Computed values

| formula | space group | system | method | remark | result |
|---|---|---|---|---|---|
| InGa2As2Sb | P3m1 | Ga_In^0 center, pure-element reservoirs, 24-atom supercell | DFT-PBE | doubtful: it includes the strain energy of another functional's geometry | formation energy -0.57 eV |
| (001) TiCr2Si6 surface | C222 | 6.3-Å-thick slab | DFT (LDA) | doubtful: it includes the strain energy of another functional's geometry | surface energy 2.36 J m⁻² |
| FeB-type TiSi | Pnma | (100) surface, 6.5 Å film | PW91 | - | electron work function 2.68 eV |
| platinum diselenide (PtSe2) | - | Se_Pt^0 center in a sheet, 36-site supercell | DFT-PBEsol | - | electron affinity χ 4.49 eV |
| WMo | P21/m | (001) surface, 5.1 Å film | DFT-r2SCAN | - | electron work function 4.33 eV |
| V3Sb2 | R-3m | - | DFT (LDA) | - | enthalpy of formation -0.16 eV atom⁻¹ |
| In2TeSe | R3m | sheet, 1 layer | r2SCAN+D3(BJ) | - | cleavage energy 0.25 J m⁻² |
| Mn3Fe3Ge2 | Amm2 | - | DFT (LDA) | - | near-Fermi-level density of states (DOS, window half-width ≈ 0.4 eV) 1.141 states/eV per atom; spin polarisation in the vicinity of the Fermi level 3.58 %; largest single-site spin moment (m_max) 1.747 μ_B |
| PdSn4 | Ccce | (001) surface, 6.5 Å film | DFT-r2SCAN | doubtful: it includes the strain energy of another functional's geometry | surface energy 0.60 J m⁻² |
| 1T-titanium diselenide | - | two-dimensional (2D) nanosheet, number of layers: 2 | DFT (LDA) | - | cleavage energy 0.31 J m⁻² |
| Sn2SeTe | P21/m | sheet, 1 layer | DFT (LDA) | - | electron affinity χ 3.60 eV |
| Cd2Br3Cl | Fmm2 | - | DFT-PBE | doubtful: it includes the strain energy of another functional's geometry | ΔE_mix vs. P-4m2 CdCl2 and P-4m2 CdBr2 -0.096 meV atom⁻¹ |